First-principles data

Task: estimate the optB88-vdW result for a (001)-oriented surface of CaIrInGa₂Al (Pmma) (14.2 Å film).
Answer: density of states within about 0.2 eV of the Fermi level 0.411 states/eV per atom

Q: What does LDA give for the zirconium rhodium arsenide ZrRhAs (Pnma) (remark: doubtful: it includes the strain energy of another functional's geometry)?
A: The energy of formation is -1.12 eV/atom.

Q: What does r2SCAN give for BaFeO₆I (P312) (remark: not the ground state)?
A: The largest spin moment on one atom is 4.054 μB.

Q: What does HISS give for P substituting for C (site 1 of 2) in Nb4AlC3 (P63/mmc) (16.7% P)?
A: The density of states within about 0.4 eV of the Fermi level is 0.318 states/eV per atom.

Q: What does r2SCAN+rVV10 give for a substitutional Pb impurity at the Cu site in potassium copper sulfide KCuS (Pnma) (1 in 8)?
A: The net spin moment of the cell is 1 μB and the largest spin moment on one atom is 0.180 μB.

Task: estimate the SevenNet-l3i5 (machine-learned potential) result for the Sr-Ni compound Sr₂Ni₃ (Cmce).
Answer: shear modulus (Hill average) 19.41 GPa, Young's modulus (Hill average) 51.15 GPa, Poisson's ratio (Hill average) 0.318, longitudinal speed of sound in a polycrystal 3.588 km/s, transverse speed of sound in a polycrystal 1.855 km/s and elastic Debye temperature 225.2 K

Q: What does r2SCAN give for Y3Ru3Ga8 (C2/m)?
A: The lattice constant a is 13.17 Å, the lattice constant b is 9.676 Å and the lattice constant c is 4.166 Å.

Q: What does LDA give for the V-Au compound VAu₃ (P4/nmm)?
A: The density of states within about 0.2 eV of the Fermi level is 0.736 states/eV per atom.

Task: estimate the PBEsol result for a neutral Sr antisite on the Ca site in Sr-Ca-Al compound SrCa₂Al (P4/mmm) (32-atom cell).
Answer: density of states within about 0.4 eV of the Fermi level 0.948 states/eV per atom

Q: What does PET-OMAD-S (machine-learned potential) give for a (101̄1)-oriented surface of Cu-Ga-Sn compound CuGaSn (R3̄m) (11.0 Å film)?
A: The surface energy is 0.85 J/m2.

Task: estimate the r2SCAN result for a (010)-oriented surface of silver(I) selenide (Pnma) (9.6 Å film).
Answer: surface energy 0.24 J/m2

Q: What does r2SCAN give for a substitutional Sn impurity at the Si site (4-fold site) in scandium platinum silicide ScPt₂Si₂ (P4/nmm) (1 in 16)?
A: The substitution energy is 1.19 eV.

Q: What does r2SCAN give for Nb2SSe3 (P-6m2)?
A: The density of states within about 0.4 eV of the Fermi level is 0.709 states/eV per atom.

Task: estimate the MACE-MPA-0 (machine-learned potential) result for Cu₃NiTe₂Se₂ (Cmm2).
Answer: volume 23.4 Å³/atom

Q: What does r2SCAN give for a neutral Sn vacancy in SrNiSnGe2 (I4mm) (25-atom cell, from the pure elements)?
A: The defect formation energy is 1.09 eV.

Task: estimate the vdW-DF3-opt2 result for a (100)-oriented surface of Ni-Au-In compound Ni₂AuIn₂ (P4/mbm) (6.9 Å film) (remark: doubtful: it includes the strain energy of another functional's geometry).
Answer: surface energy 1.54 J/m2